* NdBi2O4I (P4/mmm): DFT (PBEsol) density of states within about 0.4 eV of the Fermi energy 0.610 states/eV per atom, spin polarization around the Fermi energy 97.60 %, largest local magnetic moment (spin contribution) 2.889 μ_B
* ScTi3 (P63/mmc), substitutional Lu on the Sc site (Lu_Sc), 1 in 6: DFT (r2SCAN) density of states within about 0.4 eV of the Fermi energy 1.141 states/eV per atom
* Mg4IrNiIn2 (P-6m2): DFT (PBEsol) density of states within about 0.4 eV of the Fermi energy 0.493 states/eV per atom, Voigt–Reuss–Hill shear modulus 29.34 GPa, polycrystalline Young's modulus (Hill) 78.71 GPa, single-crystal elastic constant C11 142.1 GPa, single-crystal elastic constant C12 94.72 GPa, single-crystal elastic constant C13 39.77 GPa
* Cu3Au-type TiIr3, substitutional W on the Ti site (W_Ti), 1 in 8: DFT (PBEsol) density of states within about 0.4 eV of the Fermi energy 0.639 states/eV per atom
* Mn2VCr3W2O16 (Imm2): DFT (PBEsol) (remark: not the ground state) density of states within about 0.4 eV of the Fermi energy 0.484 states/eV per atom, spin polarization around the Fermi energy 34.13 %, largest local magnetic moment (spin contribution) 3.003 μ_B, mixing enthalpy with respect to Cmmm MnCr2WO8 and Cmmm MnV2WO8 -2.517 meV atom⁻¹
* La3Pd (Cmcm), neutral La antisite on the Pd site (La_Pd), 24-atom cell: r2SCAN+SOC density of states within about 0.4 eV of the Fermi energy 1.225 states/eV per atom
* TaMoS3Te (P2/m), substitutional Sb on the Mo site (Sb_Mo), 1 in 4: rVV10 density of states within about 0.4 eV of the Fermi energy 0.506 states/eV per atom
* Ba2Au3CuAs4 (C222): DFT (r2SCAN) density of states within about 0.4 eV of the Fermi energy 0.352 states/eV per atom
* Sc2Rh4ZnSn (R-3m), substitutional In on the Zn site (In_Zn), 1 in 4: N12 density of states within about 0.4 eV of the Fermi energy 0.443 states/eV per atom
* Sr2Pt3NiAl4 (P-4m2), neutral Al vacancy (V_Al) (site 1 of 3), 30-atom cell: DFT (r2SCAN) density of states within about 0.4 eV of the Fermi energy 0.474 states/eV per atom
* Ti3Si2 (P4/mbm), substitutional W on the Ti site (W_Ti) (4-fold site), 1 in 18: HISS density of states within about 0.4 eV of the Fermi energy 0.469 states/eV per atom
* Ti3Pd4Al (Pmma), neutral Al vacancy (V_Al), 32-atom cell: r2SCAN+rVV10 density of states within about 0.4 eV of the Fermi energy 0.787 states/eV per atom, spin polarization around the Fermi energy 22.58 %, net spin magnetic moment per cell 8.919 μ_B, largest local magnetic moment (spin contribution) 0.759 μ_B